First-principles data

CsCl-type CaHg in Pm3̄m / PET-OMAD-S (machine-learned potential) / volume: 26 Å³ per atom
Ba2LiSbO4 in P4/mmm / GGA-PBEsol / volume: 19 Å³ per atom